Calculated properties

Formula  System  Functional  Remark  Result
Si nitride Si-N bond cleavage by HF2⁻ (Si(NH2)3-NH2 cluster, aqueous phase)  1 explicit waters added, 1 mol/L etchant, associative (A) path, not the lowest-lying path found  ωB97M-V/C-PCM//B3LYP-D4  this method missed its lab check; with so few waters the barrier may be far off; ωB97M-V's Si-N barriers are far below those from measured etch rates  Gibbs energy barrier at 25 °C (largest rise from the reactants or any minimum reached first) 67.8 kJ/mol
breaking of the Si-O bond in a cluster model of SiO2, SiF3-OSiH3, on reaction with OH⁻ in the aqueous phase  with 2 extra explicit water molecules and 1 M etchant, via an associative route other than the lowest route identified  ωB97M-V/C-PCM//B3LYP-D4  this method missed its lab check; rough, as a constrained structure stands in for a saddle  Gibbs energy barrier at 25 °C (largest rise from the reactants or any minimum reached first) 79.7 kJ/mol
the aqueous cleavage of the Si-O bond of Si(CH3)(OH)2-OSiH3 (a cluster model of a low-k organosilicate) by F⁻  no further explicit waters, etchant at 1 mol/L, associative path  DLPNO-CCSD(T)/CBS//B3LYP-D4 plus ωB97M-V/SMD solvation  this method missed its lab check; with so few waters the barrier may be far off  Gibbs energy barrier at 25 °C (largest rise from the reactants or any minimum reached first) 31.3 kJ/mol; log10 of the Eyring rate per bond in s⁻¹ (25 °C, 1 mol/L of etchant) 7.3
H3PO4-induced splitting of WO2(OH)-OWO2OH (WO3 model cluster) at its W–O bond under aqueous conditions  no added explicit waters, c(etchant) = 1 mol dm⁻³, path starting with coordination of the new group to the metal  r2SCAN-D4/SMD//B3LYP-D4  this method missed its lab check; rough, as its top isn't a saddle; the metal has fewer neighbors than in many solids, so may react far more easily than its film; the metal may hold too few waters; ωB97M-V's barriers on metals are below measured ones; forms with a further bridge, which can be much lower, were left out  Gibbs energy barrier at 25 °C (largest rise from the reactants or any minimum reached first) 30.1 kJ/mol; log10 of the Eyring rate per bond in s⁻¹ (25 °C, 1 mol/L of etchant) 7.5